SrTe₃ in P-42₁m, #113
functional: r2SCAN
hole effective mass mh* harmonically averaged over directions: 0.867 m0
Voigt–Reuss–Hill shear modulus: 17.71 GPa
VRH Young's modulus: 44.38 GPa
elastic stiffness coefficient c11: 49.45 GPa
elastic stiffness coefficient c12: 30.60 GPa